DFT results

Mg6Ag5Zn in No. 10; r2SCAN; bare intraband plasma frequency ħω_p 7.68 eV; minimum unscreened plasma energy over polarizations 7.49 eV; lowest plasmon energy ħω_pl 8.67 eV; −ε1/ε2 at 633 nm 1.0; solar absorptivity of the opaque material 18 %; luminous transmittance T_lum for a 10 nm thin film 19 %
Mg8PdPt2 in No. 71; r2SCAN; absorption cross section per unit volume of a small sphere in water from 400 to 700 nm 25 μm²/μm³; absorption cross section per unit volume of a small sphere in water from 700 to 1350 nm 2.9 μm²/μm³
CsVCl3 in P63/mmc; r2SCAN+U+rVV10; splitting between the top valence band and the next same-spin band 0.00 eV
ordered La3IrSe1.5S0.5 in No. 12; r2SCAN+rVV10; elastic tensor component C46 -0.6 GPa